Simulation summary

LAK on r2SCAN geometries gives an In atom (bonded to 5 O; 3.89 Å from the defect) at interstitial H (charge -1; as a hydroxyl; nearest metals Ga at 2.4 Å, Zn at 2.6 Å, In at 2.8 Å, Ga at 3.1 Å and Zn at 3.3 Å) in glassy InGaZnO4 (remark: such values missed their lab check, which had only other elements; a learned potential made the glass; metals trap two of the electrons, and in HSE06 such forms are almost never as stable as charge +1; includes a lasting rearrangement of the glass) a quadrupole coupling C_Q of ¹¹⁵In of -216 MHz.